Computed values

Cu2HgAl2S5 (space group Cc); revPBE0 (remark: doubtful: it includes the strain energy of another functional's geometry); E$_{rel}$ (reference: Cm ordering, 68% unlike pairs): 33.73 meV atom⁻¹